DFT results

Q: What does scalar-relativistic r²SCAN give for an isolated pair of neutral S and Rb atoms (lowest electronic state found)?
A: The highest occupied orbital energy (0.5 Å apart) is -3.60 eV, the highest occupied orbital energy (0.6 Å apart) is -4.18 eV, the highest occupied orbital energy (0.7 Å apart) is -3.29 eV, the highest occupied orbital energy (0.8 Å apart) is -3.50 eV, the highest occupied orbital energy (0.9 Å apart) is -3.10 eV and the highest occupied orbital energy (1 Å apart) is -2.04 eV.

Q: What does scalar-relativistic r²SCAN give for an isolated pair of neutral Ca and Hf atoms (lowest electronic state found)?
A: The highest occupied orbital energy (1.3 Å apart) is -3.50 eV, the highest occupied orbital energy (1.4 Å apart) is -3.00 eV, the highest occupied orbital energy (1.5 Å apart) is -2.67 eV, the highest occupied orbital energy (1.6 Å apart) is -2.47 eV, the highest occupied orbital energy (1.8 Å apart) is -2.73 eV and the highest occupied orbital energy (2 Å apart) is -2.94 eV.

Q: What does scalar-relativistic r²SCAN give for the silver–mercury neutral-atom pair in isolation (energetically most favorable electronic state identified)?
A: The highest occupied orbital energy (0.9 Å apart) is -5.57 eV, the highest occupied orbital energy (1 Å apart) is -6.29 eV, the highest occupied orbital energy (1.1 Å apart) is -5.54 eV, the highest occupied orbital energy (1.2 Å apart) is -5.52 eV, the highest occupied orbital energy (1.3 Å apart) is -4.27 eV and the highest occupied orbital energy (1.4 Å apart) is -3.58 eV.

Q: What does scalar-relativistic r²SCAN give for an isolated pair of neutral V and Fe atoms (lowest electronic state found)?
A: The highest occupied orbital energy (0.5 Å apart) is -4.09 eV, the highest occupied orbital energy (0.6 Å apart) is -3.01 eV, the highest occupied orbital energy (0.7 Å apart) is -2.96 eV, the highest occupied orbital energy (0.8 Å apart) is -3.09 eV, the highest occupied orbital energy (0.9 Å apart) is -3.24 eV and the highest occupied orbital energy (1 Å apart) is -3.31 eV.

Task: estimate the scalar-relativistic r²SCAN result for the hydrogen–zinc neutral-atom pair in isolation (energetically most favorable electronic state identified).
Answer: highest occupied orbital energy (0.05 Å apart) -3.31 eV, highest occupied orbital energy (0.07 Å apart) -3.29 eV, highest occupied orbital energy (0.1 Å apart) -3.27 eV, highest occupied orbital energy (0.125 Å apart) -3.26 eV, highest occupied orbital energy (0.15 Å apart) -3.27 eV and highest occupied orbital energy (0.2 Å apart) -3.30 eV

Q: What does scalar-relativistic r²SCAN give for an isolated pair of neutral Rb and Y atoms (lowest electronic state found)?
A: The highest occupied orbital energy (1.3 Å apart) is -3.53 eV, the highest occupied orbital energy (1.4 Å apart) is -2.90 eV, the highest occupied orbital energy (1.5 Å apart) is -2.55 eV, the highest occupied orbital energy (1.6 Å apart) is -2.66 eV, the highest occupied orbital energy (1.8 Å apart) is -2.53 eV and the highest occupied orbital energy (2 Å apart) is -2.53 eV.

Task: estimate the scalar-relativistic r²SCAN result for the beryllium–cobalt neutral-atom pair in isolation (energetically most favorable electronic state identified).
Answer: highest occupied orbital energy (1.4 Å apart) -4.51 eV, highest occupied orbital energy (1.5 Å apart) -4.34 eV and highest occupied orbital energy (1.6 Å apart) -4.16 eV

Task: estimate the scalar-relativistic r²SCAN result for the oxygen–calcium neutral-atom pair in isolation (energetically most favorable electronic state identified).
Answer: highest occupied orbital energy (0.8 Å apart) -2.39 eV, highest occupied orbital energy (0.9 Å apart) -2.39 eV, highest occupied orbital energy (1 Å apart) -2.40 eV, highest occupied orbital energy (1.1 Å apart) -2.46 eV, highest occupied orbital energy (1.2 Å apart) -2.72 eV and highest occupied orbital energy (1.3 Å apart) -3.14 eV

Task: estimate the scalar-relativistic r²SCAN result for the nitrogen–neon neutral-atom pair in isolation (energetically most favorable electronic state identified).
Answer: highest occupied orbital energy (0.7 Å apart) -1.66 eV, highest occupied orbital energy (0.8 Å apart) -2.08 eV, highest occupied orbital energy (0.9 Å apart) -2.77 eV, highest occupied orbital energy (1 Å apart) -3.41 eV, highest occupied orbital energy (1.1 Å apart) -3.92 eV and highest occupied orbital energy (1.2 Å apart) -4.33 eV

Q: What does scalar-relativistic r²SCAN give for the chlorine–hafnium neutral-atom pair in isolation (energetically most favorable electronic state identified)?
A: The highest occupied orbital energy (0.7 Å apart) is -3.57 eV, the highest occupied orbital energy (0.8 Å apart) is -3.81 eV, the highest occupied orbital energy (0.9 Å apart) is -3.75 eV, the highest occupied orbital energy (1 Å apart) is -3.95 eV, the highest occupied orbital energy (1.1 Å apart) is -4.01 eV and the highest occupied orbital energy (1.2 Å apart) is -3.91 eV.

Task: estimate the scalar-relativistic r²SCAN result for an isolated pair of neutral Ne and Br atoms (lowest electronic state found).
Answer: highest occupied orbital energy (1 Å apart) -3.43 eV, highest occupied orbital energy (1.1 Å apart) -3.34 eV, highest occupied orbital energy (1.2 Å apart) -3.32 eV, highest occupied orbital energy (1.3 Å apart) -3.41 eV, highest occupied orbital energy (1.4 Å apart) -3.74 eV and highest occupied orbital energy (1.5 Å apart) -4.37 eV

Task: estimate the scalar-relativistic r²SCAN result for the bromine–rhodium neutral-atom pair in isolation (energetically most favorable electronic state identified) (remark: the basis may hold a barely bound electron too tightly).
Answer: highest occupied orbital energy (0.35 Å apart) -0.22 eV and highest occupied orbital energy (0.4 Å apart) -0.98 eV